cubic gold rhodium sulfide (AuRh$_2$S$_4$) (No. 227); DFT (r2SCAN); average Bader charge of Au 0.27 e; average Bader charge of Rh 0.61 e; average Bader charge of S -0.37 e
orthorhombic MgBa$_2$SbAs (No. 36); r²SCAN+rVV10; main component V$_{zz}$ of the EFG tensor at Mg 0.80 ×10²¹ V/m²; magnesium electric field gradient (EFG) asymmetry parameter 0.54; magnitude of e²qQ/h at the Mg site 3.87 MHz; highest Mg NQR frequency 1.10 MHz; main component V$_{zz}$ of the EFG tensor at Sb -8.72 ×10²¹ V/m²; antimony electric field gradient (EFG) asymmetry parameter 0.14
Na2B2O4(OH)4·6H2O (P-1); r²SCAN+rVV10; stiffness matrix element C$_{11}$ 53.4 GPa; stiffness matrix element C$_{12}$ 21.4 GPa; stiffness matrix element C$_{13}$ 20.7 GPa; stiffness matrix element C$_{22}$ 61.0 GPa; stiffness matrix element C$_{23}$ 31.7 GPa; stiffness matrix element C$_{33}$ 51.0 GPa
TlPuHF6 (P1); DFT (r2SCAN); effective DOS N$_v$ (T = 300 K) 1.9e+20 cm⁻³; energy separation to the next valence band of the same spin 0.14 eV; depth of the opposite-spin valence-band top below the VBM 0.74 eV